DFT results

r2SCAN+rVV10 run on strontium-doped wurtzite Zn0.67Mg0.33O (16.7% of cation sites), stress-free, one quasi-random Zn24Mg16Sr8O48 cell (remark: not checked against measurements) finished: static permittivity perpendicular to c (at fixed strain) = 8.12, static permittivity along c (at fixed strain) = 8.92
r2SCAN on HSE06 geometries run on α-alumina, Be-for-Al substitution, charge +2, spin 3/2, about C3 symmetry, nucleus: O with 4 Al at 1.87 to 2.03 Å, 2.47 Å from the atom with the most spin, mean of 3 alike finished: quadrupole coupling eQVzz/h of ¹⁷O = -1.18 MHz, net spin on the atom (in its Voronoi cell) = 0.160 electrons